First-principles data

ferroelectric o-phase (Pca21) Hf0.5Zr0.5O2 (001) layer between two grounded O-terminated IrO2 (100) contacts, 8 cation planes thick, ordered alloy, rutile IrO2 strained to fit the film, abrupt single-domain model, polarization counted from cubic fluorite, with 1 O added for each outermost cation at its top interface, polarized away from the top interface; PBEsol on r2SCAN+rVV10 geometries (remark: not checked against measurements; the film became distorted at an interface); out-of-plane electric field in the film (negative when opposite to the polarization): -10.5 MV/cm
a shorted capacitor of tetragonal (P4mm) PbTiO3 (001) between Cu(001) electrodes, 16 cation planes thick, ending in TiO2 below and PbO above, fcc Cu strained to fit the film, abrupt single-domain model, polarized toward the top interface, reached by spontaneous reversal from the opposite polarity; PBEsol on r2SCAN+rVV10 geometries (remark: not checked against measurements; the electrode is strained by up to 8.7%; a band edge is near the Fermi level in r2SCAN+rVV10, so carriers may spill into the film); out-of-plane electric field in the film (negative when opposite to the polarization): -2.0 MV/cm
short-circuited CoSi2(111)/Ga0.67Sc0.33N(0001)/CoSi2(111) capacitor with a wurtzite film and Si-terminated electrodes, 8 cation planes, ordered alloy with zigzag minority-cation chains, fluorite CoSi2 in-plane strained to the film, abrupt interfaces and one domain; r2SCAN+rVV10 (remark: not checked against measurements); out-of-plane electric field in the film (negative when opposite to the polarization): 3.6 MV/cm
a shorted capacitor of polar (Pca21) Hf0.5Zr0.5O2 (001) between RuAl(110) electrodes, 8 cation planes thick, ordered alloy, CsCl-type RuAl strained to fit the film, abrupt single-domain model, polarization counted from cubic fluorite, with 1/2 F added for each outermost cation at its top interface, polarized toward the top interface; RPBE on r2SCAN+rVV10 geometries (remark: not checked against measurements); out-of-plane electric field in the film (negative when opposite to the polarization): 2.7 MV/cm